Computed values

With transition-state theory on PBE0-D3(BJ), we obtain for the gas-phase reaction Y(NMe2)3 → YH(NMe2)2 + MeN=CH2 (remark: not checked against measurements; the saddle lies below the separated products) a log10 of the high-pressure rate constant in s⁻¹ (200 °C) of -2.6 and a log10 of the high-pressure rate constant in s⁻¹ (300 °C) of 1.3.